First-principles data

Cd3Te2S (P3m1, #156) was studied in r²SCAN, where its mass per unit volume equals 5.45 g cm⁻³, its signed distance to the hull of all other phases (positive above) equals 46 meV/atom and its cohesion energy equals 2.38 eV atom⁻¹. CaSn2O3(0 1 0) surface (Pnma, #62) was studied in r2SCAN+rVV10, where its surface energy σ equals 0.2 J/m².